Relaxed structures from a DFT study of As on N's site at the perfect screw dislocation in BN (F-43m)

They can include metastable forms and reference structures, such as a clean host or a free molecule. Learned potentials proposed many of the starting structures, and made any amorphous part.

Carriers that the clean core traps (288 B and 288 N atoms, charge +2, net moment 2 μB), relaxed in r2SCAN:
576
Lattice="13.5706 -12.5353 1.2763 13.1723 12.5353 -1.2763 0 0 10.2107" pbc="T T T"
N 7.884 5.99 -0.601
B 9.375 6.497 -0.476
N 9.374 8.049 -0.454
N 10.878 3.887 -0.35
N 16.784 6.029 -0.359
B 18.263 6.553 -0.435
N 15.316 3.933 -0.273
B 12.354 4.423 -0.309
B 16.783 4.472 -0.329
N 12.346 5.986 -0.334
B 13.82 6.523 -0.31
N 13.813 8.086 -0.285
B 10.853 8.577 -0.339
B 15.283 8.623 -0.28
N 10.846 10.137 -0.253
N 13.874 1.826 -0.154
B 15.327 2.371 -0.191
N 15.266 10.191 -0.201
B 12.306 10.68 -0.17
N 12.475 -0.288 0.031
N 16.869 -0.233 0.026
B 9.519 0.205 0.007
B 25.095 0.229 0.011
B 2.738 0.288 0.023
B 13.917 0.258 -0.016
B 16.921 -1.807 0.196
N 8.155 -0.388 0.245
B 7.032 0.398 0.245
N 2.705 1.853 0.167
N 11.045 -2.398 0.252
B 4.152 2.403 0.252
N 4.158 3.953 0.341
B 19.945 -3.908 0.515
N 19.946 -2.339 0.469
B 8.079 -1.877 0.483
N 7.13 1.859 0.517
B 22.024 2.335 0.477
N 22.011 3.89 0.508
B 5.634 4.476 0.46
B 7.13 6.53 0.607
B 6.574 -3.908 0.761
N 6.574 -2.339 0.807
B 21.45 -1.877 0.793
N 20.501 1.859 0.759
B 8.652 2.335 0.799
N 8.64 3.89 0.768
B 19.005 4.476 0.816
N 10.121 5.971 0.846
N 19.012 6.025 0.792
N 5.089 -4.421 0.861
N 17.529 3.954 0.935
B 10.13 4.412 0.868
B 11.602 6.501 0.921
B 16.037 6.546 0.94
N 11.596 8.062 0.948
N 21.526 -0.388 1.03
B 20.403 0.398 1.032
B 17.523 2.403 1.024
N 13.102 3.908 0.999
B 14.57 4.448 0.993
N 14.564 6.01 0.966
N 16.033 8.109 0.963
B 13.068 8.599 1.003
B 3.55 -1.807 1.081
N 11.661 1.8 1.082
N 16.077 1.853 1.109
B 13.121 2.343 1.081
N 13.053 10.164 1.083
B 14.51 10.707 1.119
N 25.846 -0.288 1.245
N 10.289 -0.317 1.343
N 14.671 -0.26 1.301
N 3.498 -0.233 1.25
N 19.073 -0.206 1.306
B 11.724 0.229 1.265
B 22.89 0.205 1.269
B 0.546 0.258 1.292
B 4.913 0.33 1.335
B 16.109 0.288 1.253
B 14.709 -1.829 1.433
N 11.86 -10.736 1.471
B 13.32 -10.192 1.472
B 13.267 -3.936 1.55
N 13.252 -2.371 1.47
B 10.302 -1.882 1.526
N 4.903 1.88 1.526
N 13.301 -8.627 1.553
B 14.769 -8.087 1.559
N 14.763 -6.525 1.587
B 11.801 -6.035 1.631
B 16.237 -5.99 1.612
N 11.795 -4.474 1.604
N 16.232 -4.426 1.589
B 17.707 -3.899 1.632
N 17.691 -2.326 1.552
B 19.155 -1.8 1.586
N 22.799 1.777 1.595
B 10.329 -8.123 1.684
N 10.32 -6.565 1.706
N 8.835 -2.42 1.7
B 6.356 2.415 1.708
N 19.211 -6.51 1.76
B 8.828 -3.96 1.773
N 6.387 3.942 1.787
B 7.329 -6.006 1.946
N 20.702 -4.448 1.876
B 21.255 4.437 1.873
N 7.33 -4.448 1.953
N 19.758 3.943 2.042
B 7.884 4.437 1.956
N 7.884 5.991 1.951
B 22.199 -3.96 2.056
N 22.206 -2.42 2.128
B 19.727 2.415 2.121
B 9.375 6.497 2.077
B 18.263 6.553 2.117
N 9.374 8.049 2.099
B 4.335 -3.899 2.197
B 5.784 -1.8 2.243
N 9.428 1.777 2.234
N 10.878 3.887 2.202
B 12.354 4.423 2.244
B 16.783 4.472 2.224
N 12.346 5.986 2.219
N 16.784 6.029 2.194
B 13.82 6.523 2.243
B 10.853 8.577 2.214
N 4.32 -2.326 2.276
B 23.673 -1.882 2.303
N 18.274 1.88 2.303
B 10.901 2.321 2.284
N 15.316 3.933 2.279
N 13.813 8.086 2.268
B 15.283 8.623 2.273
N 10.846 10.137 2.3
N 13.874 1.826 2.398
B 15.327 2.371 2.362
N 15.266 10.191 2.352
B 12.306 10.68 2.382
N 1.299 -0.26 2.528
N 23.66 -0.317 2.485
N 5.701 -0.206 2.523
B 13.917 0.258 2.536
B 18.284 0.33 2.494
N 12.475 -0.288 2.583
N 16.869 -0.233 2.579
B 9.519 0.205 2.559
B 25.095 0.229 2.563
B 2.738 0.288 2.576
N 14.073 -10.709 2.707
B 15.526 -10.164 2.743
B 12.505 -1.855 2.723
B 16.921 -1.807 2.748
N 2.705 1.853 2.72
B 11.1 -10.214 2.821
N 15.515 -8.602 2.826
N 14.012 -4.449 2.837
B 15.482 -3.913 2.832
N 11.045 -2.398 2.805
N 15.465 -2.345 2.753
N 8.155 -0.388 2.798
B 7.032 0.398 2.797
B 4.152 2.403 2.804
N 11.077 -8.649 2.903
B 12.553 -8.112 2.861
B 16.982 -8.063 2.881
N 12.545 -6.55 2.886
N 16.983 -6.506 2.911
B 14.019 -6.013 2.863
B 11.052 -3.959 2.891
N 4.158 3.953 2.894
B 9.574 -6.038 3.028
B 18.462 -5.983 2.988
N 9.574 -4.487 3.006
N 18.46 -4.421 2.968
N 19.946 -2.339 3.022
B 8.079 -1.877 3.036
B 22.024 2.335 3.03
B 5.634 4.476 3.013
B 19.945 -3.908 3.068
N 7.13 1.859 3.07
N 22.011 3.89 3.061
N 8.083 -6.545 3.154
B 7.13 6.53 3.159
B 6.574 -3.908 3.313
B 21.45 -1.877 3.346
N 20.501 1.859 3.312
N 8.64 3.89 3.321
N 19.012 6.025 3.345
N 5.089 -4.421 3.414
N 6.574 -2.339 3.36
B 8.652 2.335 3.352
B 10.13 4.412 3.421
B 19.005 4.476 3.369
N 10.121 5.971 3.399
N 17.529 3.954 3.487
B 14.57 4.448 3.546
N 14.564 6.01 3.518
B 11.602 6.501 3.474
B 16.038 6.546 3.493
N 11.596 8.062 3.501
N 16.033 8.109 3.516
B 3.55 -1.807 3.633
N 21.526 -0.388 3.583
B 20.403 0.398 3.585
N 11.661 1.8 3.634
B 13.121 2.343 3.633
B 17.523 2.403 3.577
N 13.102 3.908 3.552
B 13.068 8.599 3.555
N 13.053 10.164 3.636
N 16.077 1.853 3.662
B 14.51 10.707 3.672
N 25.846 -0.288 3.798
N 3.498 -0.233 3.803
B 11.724 0.229 3.818
B 22.89 0.205 3.822
B 0.546 0.258 3.845
B 16.109 0.288 3.806
N 10.289 -0.317 3.896
N 14.671 -0.26 3.854
N 19.072 -0.205 3.858
B 4.913 0.33 3.887
N 11.86 -10.736 4.024
B 13.32 -10.192 4.024
N 13.252 -2.371 4.022
B 14.709 -1.829 3.986
N 13.301 -8.627 4.106
B 14.769 -8.087 4.112
N 14.763 -6.525 4.14
N 16.232 -4.426 4.142
B 13.267 -3.936 4.102
N 17.691 -2.326 4.105
B 10.302 -1.882 4.078
B 19.155 -1.8 4.139
N 22.799 1.777 4.148
N 4.903 1.88 4.078
B 10.329 -8.123 4.237
B 11.801 -6.035 4.184
B 16.237 -5.99 4.165
N 11.795 -4.474 4.157
B 17.707 -3.899 4.185
N 10.32 -6.565 4.259
N 19.211 -6.51 4.313
B 8.828 -3.96 4.325
N 8.835 -2.42 4.253
B 6.356 2.415 4.26
N 6.387 3.942 4.339
N 20.702 -4.448 4.428
B 21.255 4.437 4.426
B 7.329 -6.006 4.498
N 7.33 -4.448 4.506
B 7.884 4.437 4.509
N 7.884 5.991 4.504
B 22.199 -3.96 4.609
N 19.758 3.943 4.595
B 9.375 6.497 4.629
B 4.335 -3.899 4.75
N 22.206 -2.42 4.681
B 19.727 2.415 4.674
N 16.784 6.029 4.747
B 18.263 6.553 4.67
N 9.374 8.049 4.651
N 4.32 -2.326 4.829
B 5.784 -1.8 4.795
N 9.428 1.777 4.787
B 10.901 2.321 4.837
N 10.878 3.887 4.755
N 15.316 3.933 4.832
B 12.354 4.423 4.796
B 16.783 4.473 4.777
N 12.346 5.986 4.771
B 13.82 6.523 4.795
N 13.813 8.086 4.82
B 10.853 8.577 4.766
B 15.283 8.623 4.826
B 23.673 -1.882 4.856
N 18.274 1.88 4.856
B 15.327 2.371 4.915
N 10.846 10.137 4.853
N 15.266 10.191 4.905
B 12.306 10.68 4.935
N 23.66 -0.317 5.038
B 18.284 0.33 5.047
N 13.874 1.826 4.951
N 1.299 -0.26 5.081
N 12.475 -0.288 5.136
N 5.701 -0.206 5.076
N 16.869 -0.233 5.131
B 9.519 0.205 5.112
B 25.095 0.229 5.116
B 2.738 0.288 5.128
B 13.917 0.258 5.089
N 14.073 -10.709 5.259
B 15.526 -10.164 5.296
N 15.465 -2.345 5.306
B 12.505 -1.855 5.275
B 16.921 -1.807 5.301
B 7.032 0.398 5.35
N 2.705 1.853 5.273
B 11.1 -10.214 5.374
N 15.515 -8.602 5.378
B 12.553 -8.112 5.414
B 16.982 -8.063 5.434
N 12.545 -6.55 5.439
B 14.019 -6.013 5.415
N 14.012 -4.449 5.39
B 11.052 -3.959 5.444
B 15.482 -3.913 5.385
N 11.045 -2.398 5.358
N 8.155 -0.388 5.35
B 4.152 2.403 5.357
N 4.158 3.953 5.447
N 11.077 -8.649 5.456
N 16.983 -6.506 5.464
B 18.462 -5.983 5.54
N 18.46 -4.421 5.521
B 9.574 -6.038 5.581
N 9.574 -4.487 5.559
B 19.945 -3.908 5.621
N 19.946 -2.339 5.574
B 8.079 -1.877 5.588
N 7.13 1.859 5.622
B 22.024 2.335 5.582
N 22.011 3.89 5.614
B 5.634 4.476 5.565
N 8.083 -6.545 5.706
B 7.13 6.53 5.712
B 6.574 -3.908 5.866
N 6.574 -2.339 5.912
B 21.45 -1.877 5.899
N 20.501 1.859 5.865
B 8.652 2.335 5.905
N 8.64 3.89 5.873
B 19.005 4.476 5.922
N 19.012 6.025 5.898
N 5.089 -4.421 5.966
N 17.529 3.954 6.04
B 10.13 4.412 5.973
N 10.121 5.971 5.952
B 11.602 6.501 6.027
B 16.038 6.546 6.046
N 21.526 -0.388 6.137
B 20.403 0.398 6.137
B 17.523 2.403 6.13
N 13.102 3.908 6.105
B 14.57 4.448 6.098
N 14.564 6.01 6.071
N 11.596 8.062 6.054
N 16.033 8.109 6.068
B 13.068 8.599 6.108
B 3.55 -1.807 6.186
N 11.661 1.8 6.187
N 16.077 1.853 6.214
B 13.121 2.343 6.186
N 13.053 10.164 6.188
B 14.51 10.707 6.225
N 10.289 -0.317 6.449
N 14.671 -0.26 6.406
N 25.846 -0.288 6.351
N 3.498 -0.233 6.356
N 19.072 -0.205 6.411
B 11.724 0.229 6.371
B 22.89 0.205 6.375
B 0.546 0.258 6.398
B 4.913 0.33 6.44
B 16.109 0.288 6.359
B 14.709 -1.829 6.539
N 11.86 -10.736 6.576
B 13.32 -10.192 6.577
N 13.252 -2.371 6.575
B 10.302 -1.882 6.631
N 4.903 1.88 6.631
N 13.301 -8.627 6.658
B 14.769 -8.087 6.665
N 14.763 -6.525 6.692
B 11.801 -6.035 6.737
B 16.237 -5.99 6.717
N 11.795 -4.474 6.709
N 16.232 -4.426 6.695
B 13.267 -3.936 6.655
B 17.707 -3.899 6.737
N 17.691 -2.326 6.658
B 19.155 -1.8 6.691
N 22.799 1.777 6.7
B 10.329 -8.123 6.79
N 10.32 -6.565 6.812
N 8.835 -2.42 6.806
B 6.356 2.415 6.813
N 19.211 -6.51 6.865
B 8.828 -3.96 6.878
N 6.387 3.942 6.892
N 20.702 -4.448 6.981
B 21.256 4.437 6.978
B 7.329 -6.006 7.051
N 7.33 -4.448 7.059
N 19.758 3.943 7.147
B 7.884 4.437 7.061
N 7.884 5.99 7.057
B 22.2 -3.96 7.162
N 22.206 -2.42 7.234
B 19.727 2.415 7.226
B 9.375 6.497 7.182
B 18.263 6.553 7.223
N 9.374 8.049 7.204
B 4.335 -3.899 7.302
B 5.784 -1.8 7.348
N 9.428 1.777 7.339
N 10.878 3.887 7.308
B 12.354 4.423 7.349
B 16.783 4.473 7.329
N 12.346 5.986 7.324
N 16.784 6.029 7.299
B 13.82 6.523 7.348
B 10.853 8.577 7.319
N 4.32 -2.326 7.382
B 23.673 -1.882 7.409
N 18.274 1.88 7.409
B 10.901 2.321 7.389
N 15.316 3.933 7.385
N 13.813 8.086 7.373
B 15.283 8.623 7.379
N 10.846 10.137 7.405
N 13.874 1.826 7.504
B 15.327 2.371 7.467
N 15.266 10.191 7.457
B 12.306 10.68 7.488
N 1.299 -0.26 7.633
N 23.66 -0.317 7.591
N 5.701 -0.206 7.629
B 13.917 0.258 7.642
B 18.284 0.33 7.599
N 12.475 -0.288 7.689
N 16.869 -0.233 7.684
B 9.519 0.205 7.665
B 25.095 0.229 7.669
B 2.738 0.288 7.681
N 14.073 -10.709 7.812
B 15.526 -10.164 7.848
B 12.505 -1.855 7.828
N 2.705 1.853 7.825
B 11.1 -10.214 7.927
N 15.515 -8.602 7.931
N 14.012 -4.449 7.943
B 15.482 -3.913 7.937
N 11.045 -2.398 7.91
N 15.465 -2.345 7.859
B 16.921 -1.807 7.854
N 8.155 -0.388 7.903
B 7.032 0.398 7.902
B 4.152 2.403 7.91
N 11.077 -8.649 8.008
B 12.553 -8.112 7.967
B 16.982 -8.063 7.987
N 12.545 -6.55 7.992
N 16.983 -6.506 8.017
B 14.019 -6.013 7.968
B 11.052 -3.959 7.997
N 4.158 3.953 7.999
B 9.574 -6.038 8.134
B 18.462 -5.983 8.093
N 9.574 -4.487 8.112
N 18.46 -4.421 8.073
N 19.946 -2.339 8.127
B 8.079 -1.877 8.141
B 22.024 2.335 8.135
B 5.634 4.476 8.118
B 19.945 -3.908 8.173
N 7.13 1.859 8.175
N 22.011 3.89 8.166
N 8.083 -6.545 8.259
B 7.13 6.53 8.265
B 6.574 -3.908 8.419
N 20.501 1.859 8.417
N 8.64 3.89 8.426
N 5.089 -4.421 8.519
N 6.574 -2.339 8.465
B 21.45 -1.877 8.451
B 8.652 2.335 8.457
B 10.13 4.412 8.526
B 19.005 4.476 8.474
N 10.121 5.97 8.504
N 19.012 6.025 8.45
N 17.529 3.954 8.593
N 14.564 6.01 8.624
B 11.602 6.501 8.579
B 16.038 6.546 8.599
N 11.596 8.062 8.606
N 16.033 8.109 8.621
B 3.55 -1.807 8.738
N 21.526 -0.388 8.69
B 20.403 0.398 8.69
N 11.661 1.8 8.74
B 13.121 2.343 8.739
B 17.523 2.403 8.682
N 13.102 3.908 8.657
B 14.57 4.448 8.651
B 13.068 8.599 8.661
N 13.053 10.164 8.741
N 16.077 1.853 8.767
B 14.51 10.707 8.777
N 25.846 -0.288 8.903
N 3.498 -0.233 8.908
B 11.724 0.229 8.923
B 22.891 0.205 8.928
B 16.109 0.288 8.911
N 10.289 -0.317 9.001
N 14.671 -0.26 8.959
N 19.073 -0.205 8.963
B 0.546 0.258 8.95
B 4.913 0.33 8.993
N 11.86 -10.736 9.129
B 13.32 -10.192 9.13
N 13.252 -2.371 9.128
B 14.709 -1.829 9.091
N 13.301 -8.627 9.211
B 14.769 -8.087 9.218
N 14.763 -6.525 9.245
N 16.232 -4.426 9.247
B 13.267 -3.936 9.208
N 17.691 -2.326 9.21
B 10.302 -1.882 9.184
B 19.155 -1.8 9.244
N 4.903 1.88 9.183
B 10.329 -8.123 9.342
B 11.801 -6.035 9.289
B 16.237 -5.99 9.27
N 11.795 -4.474 9.262
B 17.707 -3.899 9.29
N 22.8 1.777 9.253
N 10.32 -6.565 9.364
N 19.211 -6.51 9.418
B 8.828 -3.96 9.431
N 8.835 -2.42 9.358
B 6.356 2.415 9.366
N 6.387 3.942 9.445
N 20.702 -4.448 9.534
B 21.256 4.437 9.531
B 7.329 -6.006 9.604
N 7.33 -4.448 9.611
B 7.884 4.437 9.614
B 22.2 -3.96 9.714
N 19.758 3.942 9.7
N 22.206 -2.42 9.786
B 19.727 2.415 9.779
B 4.335 -3.899 9.855
N 4.32 -2.326 9.934
B 5.784 -1.8 9.901
N 9.428 1.777 9.892
B 10.901 2.321 9.942
B 23.673 -1.882 9.961
N 18.274 1.88 9.961
N 23.661 -0.317 10.143
N 1.299 -0.26 10.186
N 5.701 -0.206 10.181
B 18.284 0.33 10.152
N 14.073 -10.709 10.365
B 15.526 -10.164 10.401
N 15.465 -2.345 10.411
B 12.505 -1.855 10.381
B 11.1 -10.214 10.479
N 15.515 -8.602 10.484
B 12.553 -8.112 10.519
B 16.982 -8.063 10.539
N 12.545 -6.55 10.544
B 14.019 -6.013 10.521
N 14.012 -4.449 10.495
B 11.052 -3.959 10.549
B 15.482 -3.913 10.49
N 11.077 -8.649 10.561
N 16.983 -6.506 10.569
B 18.462 -5.983 10.646
N 18.46 -4.421 10.626
B 9.574 -6.038 10.686
N 9.574 -4.487 10.664
N 8.083 -6.545 10.812
